A (100) surface slab of SrAu4ZnIn (thickness ~7 Å, Pt replacing the outermost Au atoms) was studied in r²SCAN, where its density of states N(E) averaged over approximately E_F ± 0.2 eV equals 0.439 states/eV per atom.
Sc3PtGa5(10-10) surface in P-62m, no. 189 (thickness t = 17.2 Å) was studied in HSEsol, where its density of states N(E) averaged over approximately E_F ± 0.2 eV equals 0.307 states/eV per atom.
Within GGA-PBEsol, TiNi2Si2(100) surface in P4/nmm, no. 129 (thickness t = 3.6 Å) is found to have a density of states N(E) averaged over approximately E_F ± 0.2 eV of 0.879 states/eV per atom.
A two-dimensional (2D) nanosheet of TaMo2S6 in Cm, no. 8 (1L) was studied in GGA-PBEsol, where its density of states N(E) averaged over approximately E_F ± 0.2 eV equals 0.320 states/eV per atom.
The (101) surface of Ti4Rh5Al in P4/mmm (5.7 Å film) was studied in GGA-PBEsol, where its density of states N(E) averaged over approximately E_F ± 0.2 eV equals 0.954 states/eV per atom.
The (110) surface of Mg2ZrRh in P4mm (9.2 Å film) was studied in r²SCAN, where its density of states N(E) averaged over approximately E_F ± 0.2 eV equals 0.690 states/eV per atom.
Within GGA-PBEsol, Tm2Pd2In(100) surface in P4/mbm, no. 127 (thickness t = 3.8 Å) (remark: doubtful) is found to have a density of states N(E) averaged over approximately E_F ± 0.2 eV of 4.303 states/eV per atom.
Ni5Zn2As(100) surface in I4/mmm, no. 139 (thickness t = 3.6 Å) was studied in LDA, where its density of states N(E) averaged over approximately E_F ± 0.2 eV equals 1.088 states/eV per atom.